Simulation summary

When the initial uptake of tricarbonyl(trimethylenemethane)ruthenium after the inhibitor ethanol (100 Pa; a layer with a one-molecule gap in each cell wherever it stays) on clean Co(0001) vs. amorphous SiO$_2$ with 4.1 OH/nm² (p$_{precursor}$ = 10 Pa) is calculated with transition-state theory on optB88-vdW//r2SCAN+rVV10 (no better than guessing on published processes) (remark: r2SCAN+rVV10 missed its lab check on sticking probabilities; first steps on ideal surfaces, not a film's selectivity; one patch of a glass that a learned potential made; the reference surface relaxed to a lower form; the slab has a lower form; this approach missed its lab check on selectivity; uptake on Co(0001) is rough), the log10 of the Co(0001)/SiO$_2$ uptake rate ratio at 150 °C is -5.9.